First-principles data

Q: What does r2SCAN give for the HfGe2/SiGe (100) contact?
A: The interface energy is 1.03 J/m².

Task: estimate the HSE06+SOC result for Hg0.25Cd0.6875Mg0.0625Te/In0.875Al0.125Sb on InSb(110).
Answer: hole barrier from the first layer into the second -0.531 eV, calculated first layer's gap 0.887 eV and calculated second layer's gap 0.216 eV

Task: estimate the r²SCAN+rVV10 with HSE06 band edges result for F-43m ScPdSb(100) on P4/nmm PbBrF(001).
Answer: valence offset (film less substrate) 3.57 eV and conduction offset (film less substrate) 0.706 eV

Task: estimate the r²SCAN+rVV10 result for antifluorite Na2O (111) with a fcc Au (111) overlayer (remark: this method failed a lab check: work of separation).
Answer: work of separation 0.664 J/m²

Q: What does r²SCAN+rVV10 give for Cu2Mg3As3O12 (C2/c)?
A: The formation energy is -1.87 eV per atom.

Q: What does r²SCAN+rVV10 give for cubic Ge (100) with a tetragonal ThOTe (001) overlayer, lattice match 4?
A: The work of separation is 0.608 J/m², the shortest distance across is 2.72 Å and the interface dipole is 0.187 eV.

Task: estimate the r²SCAN+rVV10 with HSE06 band edges result for monolayer WS2 on a HfSiS electrode (remark: this method failed a lab check: a barrier's change between two contacts, against spectra).
Answer: electron barrier 1.01 eV and hole barrier 1.05 eV

Task: estimate the r²SCAN+rVV10 with HSE06 band edges result for fcc Al (111)/corundum-type Mg4Nb2O9 (0001) (remark: this method failed a lab check: a barrier's change between two metals on one substrate).
Answer: electron barrier 1.81 eV and hole barrier 3.43 eV

Task: estimate the r²SCAN+rVV10 with HSE06 band edges result for cubic FeCo (110)/rhombohedral RbLuS2 (0001), lattice match 2 (remark: this method failed a lab check: a barrier's change between two metals on one substrate).
Answer: electron barrier 3.02 eV and hole barrier 0.214 eV

Task: estimate the r²SCAN+rVV10 with HSE06 band edges result for tetragonal ScVO4 (101) covered by tetragonal InGaP2 (112) [zincblende (110)].
Answer: valence offset (film less substrate) 3.05 eV and conduction offset (film less substrate) 0.690 eV

Task: estimate the r²SCAN+rVV10 with HSE06 band edges result for orthorhombic Rb2P3 (011) covered by anti-Ruddlesden-Popper Ca4P2O (001).
Answer: valence offset (film less substrate) -0.618 eV and conduction offset (film less substrate) 0.0611 eV

Task: estimate the r²SCAN+rVV10 result for tetragonal ZnF2 (100) with a cubic ScN (100) overlayer.
Answer: work of separation 1.33 J/m², shortest distance across 2.02 Å and interface dipole -1.19 eV

Q: What does r²SCAN+rVV10 give for orthorhombic CaZrO3 (001) with a rhombohedral B13C2 (01-12) overlayer (remark: this method failed a lab check: work of separation)?
A: The work of separation is 2.33 J/m².

Task: estimate the HSE06 with r²SCAN's spin-orbit shift result for a ZrSeS/Mo0.75W0.25Te2 van der Waals heterostructure (remark: unreliable, as it has next to no gap).
Answer: calculated lower sheet's gap 1.33 eV and calculated upper sheet's gap 1.38 eV

Q: What does r²SCAN+rVV10 give for cubic AlAs (110) with an orthorhombic TiSi (001) overlayer?
A: The shortest distance across is 2.40 Å and the interface dipole is -0.498 eV.

Q: What does r²SCAN with HSE06 band edges give for the Tl/InP (110) contact (remark: this method failed a lab check: a barrier's change between two contacts on one III–V crystal; this method failed a lab check: a barrier's change between two nitrides or other such compounds on Si or Ge)?
A: The electron barrier is 0.373 eV and the hole barrier is 0.964 eV.

Q: What does r²SCAN with HSE06 band edges give for the RhGe/GaP (100) contact (remark: this method failed a lab check: a barrier's change between two contacts on one III–V crystal; this method failed a lab check: a barrier's change between two nitrides or other such compounds on Si or Ge)?
A: The electron barrier is 1.35 eV and the hole barrier is 0.881 eV.

Q: What does r²SCAN+rVV10 with HSE06 band edges give for monolayer SnS on a Mo (100) electrode (remark: the sheet didn't stay whole; this method failed a lab check: a barrier's change between two contacts, against spectra)?
A: The electron barrier is 0.962 eV and the hole barrier is 1.18 eV.

Task: estimate the r²SCAN+rVV10 with HSE06 band edges result for tetragonal KrF2 (112) covered by tetragonal PbTiO3 (100), lattice match 2.
Answer: valence offset (film less substrate) 1.07 eV and conduction offset (film less substrate) -0.721 eV

Task: estimate the r²SCAN+rVV10 with HSE06 band edges result for tetragonal Bi2O2Se (101) covered by rhombohedral NaInS2 (10-11).
Answer: valence offset (film less substrate) -0.975 eV and conduction offset (film less substrate) 0.881 eV

Task: estimate the r2SCAN result for V3C (Cmcm).
Answer: bulk modulus 259 GPa

Task: estimate the r²SCAN+rVV10 result for I4/mcm Fe2B(101) on P-3m1 Sc2C(01-11).
Answer: work of separation 3.40 J/m², shortest distance across 1.69 Å and contact potential 1.07 eV

Task: estimate the r²SCAN+rVV10 result for Ga4GeSb2Se (I-42m).
Answer: formation energy -0.25 eV per atom

Q: What does r²SCAN+rVV10 with HSE06 band edges give for fcc Au (110)/cubic HfO2 (110) (remark: this method failed a lab check: a barrier's change between two metals on one substrate)?
A: The electron barrier is 2.78 eV and the hole barrier is 2.65 eV.
In experiments on Au on HfO2, the Schottky barrier for electrons is 3.7 eV (ALD film on (100) Si, internal photoemission).